DFT results

Crystal	Case	Functional	Remark	F-Mo bond distance [Å]	d(F–Ta_surf) [Å]	Vertical position with respect to the top non-H surface atom prior to adsorption [Å]
bare θ-TaN(0001), ending in Ta	F atom (in F4Mo; bonded to Mo, and to Ta of the surface; one of 2 alike) of reacted MoF6 (split into F4Mo (on Ta) and 2 × F (on Ta)), 1.12 nm⁻² coverage	r²SCAN+rVV10	the surface is metastable, as it has a lower form; other products may be lower	2.05	2.05	2.1